Calculated properties

Be2Si [Fm-3m], +1% biaxial strain in the (001) plane; DFT-r2SCAN; N(E) within ~0.2 eV of EF: 0.119 states/eV per atom; strain energy per atom: 0.973 meV per atom; mean biaxial stress (tension positive): 1.380 GPa